First-principles data

LAK on r2SCAN geometries predicts that a Ga atom (bonded to 4 O at 1.79 to 1.87 Å) in reduced-density amorphous InGaZnO4 (ρ = 5.24 g cm⁻³) (defect-free, melt-quenched sample 2) (remark: such values missed their lab check; a learned potential made the glass) has a ⁷¹Ga quadrupole coupling C_Q (eQV_zz/h) of -19.7 MHz.
r²SCAN predicts that a Ga atom (bonded to 4 O; 3.61 Å from the defect) at an O vacancy holding one H (charge -1; as H on metal; the missing O was bonded to 3 Ga; nearest metals Ga at 1.8 Å, Ga at 1.9 Å, Ga at 2.4 Å, Ga at 3.3 Å and Ga at 3.6 Å) in amorphous Ga2O3 (remark: such values missed their lab check; a learned potential made the glass; metals trap two of the electrons, and in HSE06 such forms are almost never as stable as charge +1) has a ⁷¹Ga quadrupole coupling C_Q (eQV_zz/h) of -21.5 MHz and an electric-field-gradient (EFG) asymmetry η of 0.87.